| formula | symmetry | system | functional | remark | result |
|---|---|---|---|---|---|
| GaNi | Pm-3m, No. 221 | cleavage along the (111) plane, cut between atomic planes 0.83 Å apart, with Ga outermost on one side and Ni on the other | r2SCAN+rVV10 on r2SCAN geometries | not checked against measurements | relaxed W_sep (1×1 cell, total for the two surfaces) 3.77 J/m^2; ideal work of separation W_sep to create two unrelaxed surfaces 4.27 J/m^2; σ_max of the rigid traction–separation curve (estimated at the r²SCAN peak position) 22.7 GPa |
| ScN (scandium(III) nitride) | Fm-3m, No. 225 | cleavage along the (211) plane, cut between atomic planes 0.92 Å apart, with Sc and N outermost on both sides | HSE06 on r2SCAN geometries | not checked against measurements; may depend on the slab's thickness | relaxed W_sep (1×1 cell, total for the two surfaces) 7.12 J/m^2 |
| GaN | P63mc | cleavage through a sheet of interstitial H in the (10-10) plane, wurtzite structure, 12.09 H per nm² or 2 per primitive cell of the plane, neutral cell, cut between atomic planes 1.84 Å apart, with Ga and N outermost on both sides | HSE06 on r2SCAN geometries | not checked against measurements; the guests shear the closed cell, which makes the changes in the works too low; the guests' form in the crystal is probably only metastable | relaxed W_sep (total for the two surfaces) -0.381 J/m^2 |
| TiSi2 | Cmcm | cleavage on the (100) plane, C49 structure, axes a < c < b, a cut that shares one atomic plane's atoms between the two sides, with 1 Ti and 1 Si per cell outermost on one side and 1 Ti and 3 Si per cell on the other | r2SCAN | not checked against measurements; r2SCAN probably overstates the clean faces' magnetism | relaxed W_sep (1×1 cell, total for the two surfaces) 4.09 J/m^2 |
| Mo (molybdenum) | Im-3m, No. 229 | cleavage along the (210) plane, with a stepped cut in a cell of 3.15 × 14.09 Å | r2SCAN+rVV10 on r2SCAN geometries | not checked against measurements; r2SCAN probably overstates the clean faces' magnetism | relaxed cleavage energy (sum over both faces, most stable structure found in r2SCAN) 7.36 J/m^2 |
| Si (elemental silicon) | Fd-3m, No. 227 | cleavage along the (310) plane, a cut that shares one atomic plane's atoms between the two sides | PBEsol on rescaled r2SCAN geometries | not checked against measurements; may be of another magnetic state | relaxed W_sep (1×1 cell, total for the two surfaces) 3.06 J/m^2 |
| AlSb | F-43m | cleavage on the (100) plane, with a stepped cut in a cell of 6.18 × 6.18 Å | PBEsol on rescaled r2SCAN geometries | not checked against measurements; the clean faces are a reconstruction, which may need heat to form; may depend on the slab's thickness | relaxed cleavage energy (sum over both faces, most stable structure found in r2SCAN) 1.605 J/m^2 |
| NbAs (niobium monoarsenide) | I41md, No. 109 | cleavage along the (001) plane, NbAs-type structure, cut between atomic planes 1.97 Å apart, with Nb outermost on one side and As on the other | PBEsol on rescaled r2SCAN geometries | not checked against measurements; the clean faces are a reconstruction, which may need heat to form | relaxed W_sep (1×1 cell, total for the two surfaces) 2.60 J/m^2 |
| ZnSe (zinc monoselenide) | F-43m, No. 216 | cleavage along the (111) plane, with a stepped cut in a cell of 8.02 × 8.02 Å at 60° | PBEsol on rescaled r2SCAN geometries | not checked against measurements; may be of another magnetic state; may depend on the slab's thickness | relaxed cleavage energy (sum over both faces, most stable structure found in r2SCAN) 1.16 J/m^2 |